1. LaScPd2 (R-3m): DFT (r2SCAN) electronic DOS at the Fermi energy 0.76 per eV per atom
2. HfPdAu₄ (C2/m): DFT (r2SCAN) formation energy from the elements -0.40 eV/atom